According to r2SCAN+rVV10, PaPtRbTe3 [#63] has a per-atom electron population of the occupied Rb(4p) states of 6.0, an occupied Rb 4p band center relative to the valence band maximum of -12.02 eV, a per-atom electron population of the occupied Pt(5d) states of 9.1, an occupied Pt 5d band center relative to the valence band maximum of -3.03 eV, a per-atom electron population of the occupied Pa(6d) states of 3.0 and a per-atom electron population of the occupied Pa(5f) states of 1.7.
According to r2SCAN+rVV10, Sr3OTe2 [#15] has a first-order pressure coefficient of the electronic gap of -35.0 meV/GPa, a theoretical ∂E_g/∂(ln V) of 1.36 eV, a theoretical rate of change of the minimum vertical gap with the natural logarithm of volume of 1.36 eV and a bulk modulus of 38.8 GPa.
At the r2SCAN shifted to the HSE06 gap level, GaInMgF6 [#149] shows an ordinary index n_o at 589 nm (E ⊥ c) of 1.61 and a n_c(589 nm) of 1.59.
At the r²SCAN level, Al4NiMn3 [#47] shows an E_form of -0.37 eV/atom.